Calculated properties

Crystal  Symmetry  Case  Theory  Remark  Result
MnNi2Ge2  Cmcm, orthorhombic  (001)-oriented surface, 9.6 Å film  DFT (LDA)  doubtful  mean nearest-neighbour distance 2.297 angstrom; film thickness (nucleus to nucleus) 7.715 angstrom; shortest interatomic distance d_min 2.256 angstrom
InB3N4  Pm  -  DFT-PBEsol  doubtful: the gap is so narrow that the bands may be crossed or inverted  calculated energy band gap 0.1 eV